When the reaction SiH* → H* + Si* on Ru(0001) is calculated with optB88-vdW//rev-vdW-DF2 (remark: the same calculation in rev-vdW-DF2 missed its lab check), the transition-state energy relative to the adsorbed reactant is 0.14 eV.

When the reaction HBr* → Br* + H* on Si-terminated tetragonal MoSi2(112) is calculated with r²SCAN+rVV10//rev-vdW-DF2 (remark: the same calculation in rev-vdW-DF2 missed its lab check), the transition-state energy relative to the adsorbed reactant is 0.08 eV and the apparent activation barrier, referenced to the gas-phase reactant is -0.24 eV.

When the reaction AlCpCl* → Al(Cp)* + Cl* on Al/Co-terminated CoAl(110) is calculated with optB88-vdW//rev-vdW-DF2 (remark: the same calculation in rev-vdW-DF2 missed its lab check), the transition-state energy relative to the adsorbed reactant is 0.89 eV.

We ran r²SCAN+rVV10//rev-vdW-DF2 on the surface reaction Ta(CH₃C(CH₂)CH₃)Cl₄(ads) → TaCl₄(ads) + CH₃C(CH₂)CH₃(ads) on Al-terminated Al₃Ta(110) (remark: the same calculation in rev-vdW-DF2 missed its lab check) and found that its transition-state energy relative to the adsorbed reactant is 0.24 eV.

When the surface reaction SiCl₂_ads → SiCl_ads + Cl_ads on Rh(111) with 15.9 × 10¹⁴ cm⁻² of preadsorbed Si (cell cross-section 1.01 nm^2) is calculated with RPBE//rev-vdW-DF2, the transition-state energy relative to the adsorbed reactant is 0.46 eV, the reverse activation barrier from the separately adsorbed products is 0.24 eV, the apparent activation barrier, referenced to the gas-phase reactant is -0.66 eV and the transition-state energy relative to that on the clean surface, both referenced to the gas phase is 1.71 eV.

We ran optB88-vdW//rev-vdW-DF2 on the reaction Al(hfac)I* → Al(hfac)* + I* on Al-terminated θ-CuAl2(001) (hfac: hexafluoroacetylacetonate) (remark: the same calculation in rev-vdW-DF2 missed its lab check; the top lies below the separated reactants or products) and found that its transition-state energy relative to the adsorbed reactant is 0.72 eV.

We ran r²SCAN+rVV10//rev-vdW-DF2 on the reaction SiIN(CH3)2* → N(CH3)2* + SiI* on Si-terminated ZrSi2(021) (axes c < a < b) (remark: the same calculation in rev-vdW-DF2 missed its lab check) and found that its transition-state energy relative to the adsorbed reactant is 0.50 eV.

When the reaction MoO(PhMe)* → MoO* + PhMe* on Mo(110) is calculated with RPBE//rev-vdW-DF2 (remark: the saddle has no imaginary mode on a rigid slab), the transition-state energy relative to the adsorbed reactant is 0.82 eV.

When CH₃CH₂C(O)CCHCHC* → CH₃CH₂CO* + CCHCHC* on Co(0001) is calculated with r²SCAN+rVV10//rev-vdW-DF2 (remark: the same calculation in rev-vdW-DF2 missed its lab check; its magnetic state may differ from rev-vdW-DF2's), the transition-state energy relative to the adsorbed reactant is 0.83 eV.

When the dissociation of adsorbed CHNH₂ into adsorbed CHNH and H on the Si/Ti-terminated Ti₅Si₃(0001) surface is calculated with r²SCAN+rVV10//rev-vdW-DF2 (remark: the same calculation in rev-vdW-DF2 missed its lab check; run without spin, with rev-vdW-DF2's change with spin added; the program warned about an electronic state), the transition-state energy relative to the adsorbed reactant is 1.20 eV.

When Ti(HI)NI₂* dissociation into TiNI₂* and HI* on the N/Ti-terminated TiN(100) surface is calculated with rev-vdW-DF2 (remark: this method missed its lab check; a bond is so stretched that an adsorbate may be little more than its pieces), the transition-state energy relative to the adsorbed reactant is 0.22 eV.

When the reaction Ru(dmbd)(CO)2* → Ru(dmbd)(CO)* + CO* on Al-terminated RuAl(100) (dmbd: 2,3-dimethylbutadiene) is calculated with RPBE//rev-vdW-DF2, the transition-state energy relative to the adsorbed reactant is 0.70 eV.